Calculated properties

Formula & Symmetry & System & Functional & Remark & ²⁹Si isotropic hyperfine coupling constant [MHz] & Anisotropic ²⁹Si hyperfine constant b (A∥ = a + 2b) [MHz] \\
\hline
elemental silicon (Si) & - & Fe–Au defect pair (Fe_{i}–Au_{Si}), charge -1, spin 2, about Cs symmetry, nucleus: Si with 4 Si at 2.36 Å, 6.05 Å from the atom with the most spin, mean of 2 alike & HSE06 & the ground state is unsure; the isotropic part lacks core polarization & -5.22 & -0.60 \\
4H-carborundum & P63mc & Si–Sc defect pair (Si_{C}–Sc_{Si}), 4H polytype, charge 0, spin 1/2, on the quasi-cubic site of C and the quasi-cubic site of Si, about C3v symmetry, nucleus: Si with 4 C at 1.88 to 1.96 Å, 6.77 Å from the atom with the most spin & PBEsol on HSE06 geometries & the isotropic part lacks core polarization & -11.6 & -1.42 \\
α-quartz SiO2 & P3221 & Hf on Si's site next to N on O's site, charge +1, spin 1, about C1 symmetry, nucleus: Si with 3 O at 1.59 to 1.60 Å and 1 N at 1.81 Å, 1.81 Å from the atom with the most spin & r2SCAN on HSE06 geometries & the isotropic part lacks core polarization & 32.2 & -0.85 \\
beta-trisilicon tetranitride & - & Si-site Bi, charge -2, spin 1/2, about Cs symmetry, nucleus: Si with 4 N at 1.67 to 1.77 Å, 2.92 Å from the atom with the most spin, mean of 2 alike & DD-PBE0 on HSE06 geometries & the isotropic part lacks core polarization & -10.7 & -0.74 \\